Simulation summary

r²SCAN+rVV10 predicts that a substrate-free film of 12 cation planes cut parallel to (110) from a halite-type GaN crystal (Fm-3m) (bare) (remark: not checked against measurements) has an energy of the crystal that it was cut from relative to the bulk wurtzite (P63mc) phase of 867.8 meV per cation.